Simulation summary

an O vacancy with added H near the interface of amorphous Al2O3 on amorphous InGaZnO4, 6.4 Å into the amorphous InGaZnO4 from interface 1 by HSE (remark: one site in one model; the passivant doesn't stay bonded at the defect) -> net spin moment, q = +3 0.00 μ_B, H–O bond length, the shortest bond of the H atom, in charge state +3 0.977 Å, atomic charge of H in the intrinsic atomic orbital basis, charge state +3 0.39 e
vanadium substitutional V_Hf in free-standing ML 1T-HfSe2 by HSE (remark: such sites, shapes and spins missed their lab check) -> M_tot (spin only, q = -1) 2 μ_B, nearest-neighbor V–Se distance in charge state -1 2.62 Å, q_Bader(V), charge state -1 1.47 e, M_tot (spin only, q = -2) 3 μ_B, nearest-neighbor V–Se distance in charge state -2 2.69 Å, q_Bader(V), charge state -2 1.25 e
N vacancy close to the GaN(1-100)/SiO2 interface, 3.4 Å into the GaN from interface 2, at a site bonded to 4 Ga by HSE (remark: one site in one model) -> net spin moment, q = +1 0.00 μ_B, minimum gallium–gallium separation across the vacancy in the +1 charge state 3.05 Å
vacant O site near the boundary between non-crystalline HfO2 and non-crystalline InGaZnO4, 0.7 Å into the amorphous InGaZnO4 from interface 1, at a site bonded to 1 Hf + 1 In + 1 Zn by HSE (remark: one site in one model) -> net spin moment, q = +1 1 μ_B, shortest distance between neighbouring atoms across the vacancy, Hf-In, charge state +1 3.44 Å, highest Hirshfeld atomic spin density, on In, q = +1 0.35 μ_B
Ta substituting for Zr in free-standing monolayer 1T-ZrS2 by HSE (remark: such sites, shapes and spins missed their lab check) -> M_tot (spin only, q = -1) 2 μ_B, nearest-neighbor Ta–S distance in charge state -1 2.50 Å, q_Bader(Ta), charge state -1 2.00 e, M_tot (spin only, q = -2) 3 μ_B, nearest-neighbor Ta–S distance in charge state -2 2.53 Å, q_Bader(Ta), charge state -2 1.92 e
In on Mo's site in free-standing monolayer 2H-MoSe2 by HSE (remark: the spin is unsure; such sites, shapes and spins missed their lab check) -> M_tot (spin only, q = +1) 2 μ_B, M_tot (spin only, q = 0) 3 μ_B
V_S–V_S (adjacent, same plane) in free-standing 1T-HfS2 monolayer by HSE (remark: the spin is unsure; a carrier spreads over the cell; such sites, shapes and spins missed their lab check) -> M_tot (spin only, q = +1) 1 μ_B, M_tot (spin only, q = 0) 2 μ_B
titanium atom replacing molybdenum next to a missing sulfur atom in a free-standing 2H-MoS2 monolayer by HSE (remark: such sites, shapes and spins missed their lab check) -> M_tot (spin only, q = -1) 1 μ_B, nearest-neighbor Ti–S distance in charge state -1 2.35 Å, q_Bader(Ti), charge state -1 1.67 e, M_tot (spin only, q = -2) 0.0 μ_B, nearest-neighbor Ti–S distance in charge state -2 2.37 Å, q_Bader(Ti), charge state -2 1.65 e